Computed values

At the PET-OMAD-S (machine-learned potential) level, a (101)-oriented surface of ordered Ta0.2Nb0.8Ru [#83] (film thickness 11.2 Å) shows an E_surf of 2.5 J m-2.

At the PBEsol level, a (010)-oriented surface of CaLaAgTe3 [#11] (film thickness 10.8 Å) shows a conduction band minimum below the vacuum level of 4.0 eV.